At the r2SCAN+U level, Lu2MoO6 (P321) shows a mass density of 7.83 g cm⁻³ and an E_compound − E_competing phases of 38 meV/atom.